Computed values

## In3PAs2 [Pm], Pm order with 50% unlike pairs
DFT-PBEsol results
E − E(Pm order, 44% unlike pairs): 0.794 meV atom⁻¹